{"compound": "Zn2InSbO6", "space_group": "R3", "method": "r²SCAN", "rigidity modulus [GPa]": 74, "elastic modulus [GPa]": 195}